formula & system & functional & remark & result \\
\hline
fourth transition state in the aqueous cleavage of the Si-N bond of Si(NH2)(OH)2-N(SiH3)2 (a cluster model of silicon nitride) by F⁻ with NH4⁺ & 3 further explicit waters, etchant at 1 mol/L, its parts already together, associative path; at this point: Si-N breaks & ωB97M-V/SMD//B3LYP-D4 & - & Si-N Wiberg bond order (bond to the leaving group) 0.16; intrinsic atomic orbital charge on the central Si 1.85 e; intrinsic atomic orbital charge on the leaving N -1.14 e \\
CH$_3$O on the (110) surface of molybdenum precovered with 6.2 iodine atoms per nm² & 1.12 nm² cell & RPBE//rev-vdW-DF2 & the same calculation in rev-vdW-DF2 missed its lab check on clean surfaces & formation energy (against CH4(g), H2O(g) and H2(g)) 0.99 eV; change in adsorption energy from the clean surface (positive if weaker) 0.68 eV \\
the reaction AlH(CH3)2Cl* + NiCl* → AlH(CH3)Cl* + Ni(CH3)Cl* on Al-terminated NiAl(100) & - & harmonic transition-state theory on RPBE//rev-vdW-DF2 & - & log10 of the backward rate constant in s⁻¹ (300 °C, per site at unit coverages) 3.5 \\
wurtzite Al$_{0.86}$B$_{0.14}$N(0001) film sandwiched between two Mo(111) electrodes under short-circuit boundary conditions & 8 cation planes thick, ordered alloy with zigzag chains of the rarer cation, bcc Mo strained to fit the film, abrupt single-domain model, at the interface that the polarization points toward & r²SCAN+rVV10 & not checked against measurements; the film reconstructed here & areal density of contacts from the film's Al to the electrode's Mo 23.3 per nm²; shortest length of contacts from the film's Al to the electrode's Mo 2.59 Å; mean length of contacts from the film's Al to the electrode's Mo 2.87 Å \\
bare monoclinic ZrO2(001) & etch step CHF3(g) → CF2 (near the surface, with no covalent bond to it) + F (on 2 Zr) + H (on 1 O) (CHF3 breaking its C-F bond), 1.07 nm² cell & r²SCAN+rVV10 & other bonds change too; the surface is metastable, as it has a lower form & zero-point correction to the activation barrier (from the adsorbed state) -0.18 eV; zero-point correction to the transition-state energy (relative to the separated reactants) -0.15 eV \\
In$_2$O$_3$ with an amorphous structure & In atom (with a share of the trapped electrons; neighbours O at 2.07, 2.11, 2.26 and 2.28 Å; nearest metal In at 3.14 Å; 1.95 Å from the defect) at an O vacancy (charge 0; the missing O was bonded to 4 In; nearest metals In at 2.0 Å, In at 2.2 Å, In at 2.5 Å, In at 2.5 Å and In at 3.4 Å) & LAK on r²SCAN geometries & such values missed their lab check, which had only other elements; a learned potential made the glass; it may ionize in a larger cell & quadrupole coupling C_Q of ¹¹⁵In -197 MHz; field-gradient asymmetry η 0.42 \\
aqueous-phase Ga–N bond scission by HF + H$_3$O⁺ in the GaN model cluster Ga(OH)F(H$_2$O)-NHGa(OH)$_2$(H$_2$O) & 3 further explicit waters, etchant at 1 mol/L, its parts already together, a path on which the metal first binds the new group & r²SCAN-D4/SMD//B3LYP-D4 & this method missed its lab check; in ωB97M-V/SMD it lies below a neighboring minimum, so is no barrier from that side; includes the metal's uptake of water; the metal may hold too few waters; forms with a further bridge, which can be much lower, were left out & Gibbs energy of the first transition state relative to the separated reactants (Ga-F forms, 25 °C) -43.0 kJ/mol \\
wurtzite aluminum nitride & P replacing Al, net spin 1 μB at charge -3 and 0 μB at charge -4 & HSE & one charge is never the lowest (negative U); an unsure charge correction; such barriers missed their lab check, and real ones can be far lower & classical capture barrier from the configuration-coordinate curves (electron capture at charge -3) 0.16 eV; Marcus capture barrier (electron capture at charge -3) 0.16 eV \\